DFT results

η-AuSn4 (space group Ccce, no. 68), (001)-oriented surface, thickness t = 13.1 Å; PET-MAD-S 1.6 (machine-learned potential); surface energy: 0.44 J/m2
Ga4PAs3 (space group Cm), (010) surface, 6.0 Å film; DFT (PBE); surface energy: 0.63 J/m2
rutile GeO2, (100)-oriented surface, thickness t = 9.0 Å; DFT (PBE); surface energy: 0.79 J/m2
InGaS3 (space group R3c), (11-20) surface, 6.4 Å film; PET-OMat-S (machine-learned potential); surface energy: 0.22 J/m2
orthorhombic PdSn4 (space group Ccce, no. 68), (001)-oriented surface, thickness t = 6.4 Å; vdW-DF-cx (remark: doubtful: it includes the strain energy of another functional's geometry); surface energy: 0.89 J/m2
MgZn2O3 (space group Imm2), (010) surface, 14.7 Å film; DFT (PBE); surface energy: 0.92 J/m2
β-Si3N4, (0001)-oriented surface, thickness t = 4.4 Å; DFT (PBE); surface energy: 2.83 J/m2; vs measured: Si3N4 (phase not stated): mean surface energy = 1.8 J/m² (clean powder surface)
trigonal ordered PbS0.5Se0.5 (space group P3m1, no. 156), (11-20)-oriented surface, thickness t = 4.2 Å; TPSS (remark: doubtful: it includes the strain energy of another functional's geometry); surface energy: 0.20 J/m2
orthorhombic ordered Sc0.5Ga0.5N (space group Pmn21, no. 31), (100)-oriented surface, thickness t = 10.0 Å; PET-OMAD-S+D3(BJ) (machine-learned potential); surface energy: 1.86 J/m2
MoSi2-type Ti2Pd (space group I4/mmm), (110) surface, 8.8 Å film; PET-OMAD-S (machine-learned potential); surface energy: 1.92 J/m2
beta-Ga2O3, (001)-oriented surface, thickness t = 11.3 Å; r2SCAN+D3(BJ) (remark: doubtful: it includes the strain energy of another functional's geometry); surface energy: 1.51 J/m2
c-BN, (110)-oriented surface, thickness t = 6.4 Å; DFT (PBE); surface energy: 2.81 J/m2
Ti2CN (space group R-3m), (10-10) surface, 5.2 Å film; DFT (PBEsol); surface energy: 3.90 J/m2
MoGe2 (space group Pnma), (100) surface, 12.6 Å film; DFT (r2SCAN) (remark: doubtful: it includes the strain energy of another functional's geometry); surface energy: 1.92 J/m2
tetragonal ZrOS (space group P4/nmm), (100) surface, 7.2 Å film; DFT (r2SCAN); surface energy: 1.01 J/m2
trigonal YScO3 (space group P3m1, no. 156), (11-20)-oriented surface, thickness t = 7.1 Å; MS2 (remark: doubtful: it includes the strain energy of another functional's geometry); surface energy: 1.41 J/m2